DFT results

According to r2SCAN on r2SCAN+rVV10 geometries, the reaction Si-O + CH3OH → Si-OCH3 + H-O of one molecule with one Si-O bond in Si₃₂P₄O₇₄ supercell representing PSG with Si/P = 8 (averaged over 3 representative bonds) (remark: barely checked against measurements; the glass is a bond-switching model; probably about 0.2 eV too low, to judge by coupled cluster on molecules) has a transition-state energy relative to the gas-phase molecule and pristine glass of 2.06 eV and a transition-state energy above the molecule's lowest state beside the bond of 2.18 eV.
According to PBE0-D3(BJ) on r2SCAN+rVV10 geometries, the reaction Ge-Se + HCl → Ge-Cl + H-Se of one molecule with one Ge-Se bond in amorphous phase of GeSe₂ (attack at the Ge of one GeSe4 unit, 2.35 Å bond taken as typical, leaving Se shared by 2 Ge with a bridging angle of 107°) (remark: barely checked against measurements; a learned potential made the glass; probably about 0.2 eV too low, to judge by coupled cluster on molecules; the highest of 2 saddles) has a transition-state energy relative to the gas-phase molecule and pristine glass of 1.33 eV and a transition-state energy above the molecule's lowest state beside the bond of 1.07 eV.